DFT results

SrPt$_{3}$As in No. 107
functional: r2SCAN
average Bader charge of Sr: 1.43 e
average Bader charge of Pt: -0.53 e
average Bader charge of As: 0.16 e

SrFeGe in P4/nmm
functional: r²SCAN+rVV10
average Bader charge of Sr: 1.28 e
average Bader charge of Fe: 0.16 e
average Bader charge of Ge: -1.44 e

Ga2GeV12S24 in Imm2
functional: r2SCAN
average Bader charge of Ga: 1.31 e
average Bader charge of Ge: 1.36 e
average Bader charge of V: 1.49 e
average Bader charge of S: -0.91 e

ZrOsGe in No. 189
functional: r2SCAN
average Bader charge of Zr: 1.67 e
average Bader charge of Os: -1.04 e
average Bader charge of Ge: -0.63 e